Within r²SCAN+rVV10 shifted to the HSE06 gap, C10H8Br2Fe (P21) is found to have an index of refraction at 589 nm along a principal axis tilted 41° from a of 1.76, a RI at 589 nm (along b) of 1.89 and a RI at 589 nm (33° from the c axis) of 1.90. KRb₃O₂ (C2/m) was studied in r²SCAN+rVV10 shifted to the HSE06 gap, where its RI at 589 nm (38° from the c axis) equals 1.83, its index of refraction at 589 nm along a principal axis tilted 48° from a equals 1.84 and its RI at 589 nm (along b) equals 1.84. RhAl₂Li₃O₆ (C2/m) was studied in r²SCAN shifted to the HSE06 gap, where its refractive index at 589 nm normal to the ab plane equals 1.85, its RI at 589 nm (along a) equals 1.98 and its RI at 589 nm (along b) equals 1.98. C₁₄H₁₁FN₂O₃ (Cc) was studied in r²SCAN+rVV10 shifted to the HSE06 gap, where its index of refraction at 589 nm along a principal axis tilted 22° from a equals 1.58, its RI at 589 nm (along b) equals 2.03 and its RI at 589 nm (22° from the c axis) equals 3.11.